[RPBE//rev-vdW-DF2] Al(CH3)ClI(ads) → AlClI(ads) + CH3(ads) on Al/Cu-terminated θ CuAl2(101): forward activation barrier from the adsorbed reactant = 0.59 eV, transition-state energy relative to the gas-phase reactant = -0.11 eV
[rev-vdW-DF2] H atom adsorbed on Ru(0001) at a B precoverage of 23.6 nm⁻², lateral cell area: 1.02 nm² (remark: the layer has a lower arrangement that the search missed; the search may have missed a lower arrangement of the layer): closest H(ads)–B(surf) contact = 1.35 Å
[LAK on r²SCAN geometries] amorphous InZnO_x (In/Zn = 1/1), Zn atom (bonded to 4 O; 2.49 Å from the defect) at interstitial H (charge +1; as a hydroxyl; nearest metals Zn at 2.5 Å, Zn at 2.5 Å, In at 2.7 Å, In at 3.0 Å and In at 3.0 Å) (remark: such values missed their lab check; a learned potential made the glass): ⁶⁷Zn quadrupole coupling constant (C_Q) = -16.0 MHz
[optB88-vdW//rev-vdW-DF2] dissociation of adsorbed MoI4 into adsorbed MoI3 and I on the H-covered, Si-terminated Mo3Si(110) surface (14.8 H nm⁻²), lateral cell area: 1.35 nm² (remark: the same calculation in rev-vdW-DF2 missed its lab check on clean surfaces' barriers; the layer rearranges into a higher form than its reference, and a lower one may exist): transition-state energy relative to the gas-phase reactant = -2.47 eV, ΔETS relative to the clean surface (gas-phase reference for both) = 1.20 eV
[HSE06-D3(BJ)//r²SCAN+rVV10] bare Ge(001)-2×1 surface, reaction Bi (second layer) + Ge (top layer) → Bi (top layer) + Ge (second layer) (direct exchange between the top two layers; the two bonded atoms swap places directly, with no adatom or vacancy to help), lateral cell area of 2.56 nm² (remark: not checked against measurements; its electronic state is in doubt; may be too high, as neighbouring dimers tilt alike at a saddle): forward activation energy = 0.96 eV, Ea,rev = 1.91 eV
[RPBE//r²SCAN+rVV10] clean Ge(001)-(2×1) surface, εxx = εyy = −3.0%, reaction Si2H6(g) → SiH3* + SiH3* (dissociative adsorption; the two halves go to the two atoms of one dimer) at whichever two nearby dimer atoms give the lowest path (bare Ge and bare Ge), lateral cell area of 2.41 nm² (remark: not checked against measurements): ΔE_ads before reaction (negative if bound) = 0.23 eV, reaction energy relative to the separated reactants = -0.97 eV
[r²SCAN+rVV10//rev-vdW-DF2] reaction SiI* + H* → HI* + Si* on Mo/Si-terminated tetragonal MoSi2(110) (remark: the same calculation in rev-vdW-DF2 missed its lab check; no saddle was found on the path): top of the proposed energy profile, referenced to the individually adsorbed reactants = 1.62 eV
[r²SCAN ΔSCF on r²SCAN+rVV10 geometries] amorphous HfO2 bearing 6.7 fluorine atoms per square nanometer, C atom (bonded to 3 C and Ru; one of 2 alike) of intact adsorbed Ru(EtCp)2, adsorbed at a surface density of 0.84 × 10¹⁴ per cm² (remark: its lab check passed, but had no case like this; one small patch, and a learned potential made the glass; the surface is metastable, as it has a lower form): C 1s binding energy (referenced to the vacuum level of the adsorbate-free surface, calibrated to one measured line) = 290.22 eV
[PBEsol on HSE06 geometries] rutile SnO2 (space group P42/mnm), Tc on Sn's site, charge +1, spin 1, about C2h symmetry, nucleus: Sn with 6 O at 2.05 to 2.14 Å, 3.73 Å from the atom with the most spin, mean of 4 alike: site spin magnetisation (Voronoi-cell integration) = 0.005 electrons
[r²SCAN] GaAs (space group F-43m, no. 216), interstitial Ni at the As core of the perfect 60° dislocation, Burgers vector 1/2⟨110⟩, line along ⟨110⟩, glide plane (111), core structure: glide set, with a 5/7 ring and a single period, one defect per 16.0 Å of line: dNN(Ni), bulk, q = 0 = 2.39 Å, Löwdin partial charge of Ni in the bulk for the 0 charge state = 0.48 e, ΔV_rel (bulk, q = 0) = 7.4 Å^3
[DD-PBE0 on HSE06 geometries] wurtzite GaN (space group P63mc), B on Ga's site next to Mn on Ga's site, charge +2, spin 1, about Cs symmetry, nucleus: Ga with 4 N at 1.94 to 2.02 Å, 3.18 Å from the atom with the most spin, mean of 2 alike: ⁶⁹Ga quadrupole coupling constant = 18.2 MHz, site spin magnetisation (Voronoi-cell integration) = 0.006 electrons
[RPBE on r²SCAN geometries] tantalum in place of an nickel atom in amorphous Ni50Ta50, averaged over sites (remark: not checked against measurements; a learned potential made the glass; some hops end in hardly any well; only 1 site gave a value; sites were chosen for an easy hop of the host's atom): Em (hop into adjacent Ni vacancy) = 2.74 eV